Computed values

AuRuTe4 [P2/m, #10] by r2SCAN => bulk modulus 38 GPa
SbO(PO4) [C2/c, #15] by r2SCAN => bulk modulus 101 GPa
Ag2Al13 [P-1] by r2SCAN => bulk modulus 94 GPa
Fe3Rh [Fm-3m, #225] by r2SCAN => bulk modulus 205 GPa
PrCr2Al20 [Fd-3m, #227] by r2SCAN => bulk modulus 91 GPa
LiTi3Te6 [P-3m1, #164] by r²SCAN+rVV10 => bulk modulus 34 GPa
Y6Co2In [Immm, #71] by PBEsol => bulk modulus 61 GPa
HfNi4Au [F-43m, #216] by PBEsol => bulk modulus 216 GPa
NpTaO4 [P2/c, #13] by r2SCAN => bulk modulus 150 GPa
CaNi7Al16O32 [Cm, #8] by r²SCAN+U => bulk modulus 203 GPa
Ga4As2O9 [Pbam] by r2SCAN => bulk modulus 107 GPa
InSb2S4I [C2/m, #12] by r²SCAN+rVV10 => bulk modulus 33 GPa